Simulation summary

formula; space group; method; avg. NN distance at the Al site (4 neighbors) [Å]
Al8PAs7; Pm; GGA-PBE; 2.470
AlInN2; Cm; GGA-PBEsol; 1.925